{"formula": "NiPSe3", "sg": "C2/m", "case": "+3.6% biaxial strain in the (001) plane", "xc": "DFT (LDA)", "remark": "not the ground state", "N(E) within ~0.2 eV of E_F [states/eV per atom]": 0.726, "spin polarization near the Fermi level [%]": 3.98, "highest spin moment of any atom [μ_B]": 0.752}
{"formula": "AuIn3P2Se2", "sg": "P-4m2", "xc": "OFR2", "mean atomic volume [Å³ per atom]": 26.3}